## diamond cubic Si in Fd-3m, C on Si's site next to interstitial C, charge -1, spin 1/2, about C2v symmetry, nucleus: Si with 4 Si at 2.34 to 2.36 Å, 5.49 Å from the atom with the most spin, mean of 4 alike
HSE results
N↑ − N↓ in the atom's Voronoi cell: 0.009 electrons
integrated s spin density inside the atomic PAW sphere: 0.001 electrons
atomic p spin population ρp (PAW sphere): 0.002 electrons

## α-quartz SiO2 in P3221, gallium substituting for silicon paired with carbon substituting for oxygen (GaSi–CO), charge 0, spin 1/2, about C1 symmetry, nucleus: Si with 3 O at 1.61 to 1.62 Å and 1 C at 1.83 Å, 1.83 Å from the atom with the most spin
DD-PBE0 on HSE06 geometries results
N↑ − N↓ in the atom's Voronoi cell: 0.028 electrons

## 4H-SiC, iron substituting for silicon (FeSi), 4H polytype, charge -2, spin 2, on the hexagonal site of Si, about Cs symmetry, nucleus: C with 3 Si at 1.82 Å and 1 Fe at 2.04 Å, 2.04 Å from the atom with the most spin, mean of 2 alike
r²SCAN on HSE06 geometries results
remark: sensitive to the k-mesh
N↑ − N↓ in the atom's Voronoi cell: 0.069 electrons

## monoclinic HfO2, fluorine interstitial paired with nitrogen substituting for oxygen (F_{i}–N_{O}), charge -1, spin 1/2, on the O site with 3 Hf at a mean 2.08 Å, about C1 symmetry, nucleus: Hf with 7 O at 2.04 to 2.25 Å, 4.37 Å from the atom with the most spin
HSE results
remark: this charge is never the stable one
N↑ − N↓ in the atom's Voronoi cell: 0.004 electrons
atomic p spin population ρp (PAW sphere): 0.001 electrons
integrated d spin density inside the atomic PAW sphere: 0.003 electrons

## β-Si3N4 in P63/m, P on Si's site next to P on Si's site, charge +1, spin 1/2, about C1 symmetry, nucleus: Si with 4 N at 1.72 to 1.75 Å, 5.99 Å from the atom with the most spin
PBEsol on HSE06 geometries results
remark: this charge is never the stable one
N↑ − N↓ in the atom's Voronoi cell: 0.011 electrons

## tetragonal HfSiO4 in I41/amd, missing oxygen atom (VO), charge +1, spin 1/2, about Cs symmetry, nucleus: Hf with 8 O at 2.09 to 2.27 Å, 3.65 Å from the atom with the most spin
PBEsol on HSE06 geometries results
remark: this charge is never the stable one
N↑ − N↓ in the atom's Voronoi cell: 0.011 electrons

## alpha-Al2O3 in R-3c, Mg on Al's site next to interstitial H, charge +1, spin 1/2, about C1 symmetry, nucleus: Al with 6 O at 1.84 to 2.05 Å, 1.99 Å from the atom with the most spin
DD-PBE0 on HSE06 geometries results
remark: this charge is never the stable one
N↑ − N↓ in the atom's Voronoi cell: -0.006 electrons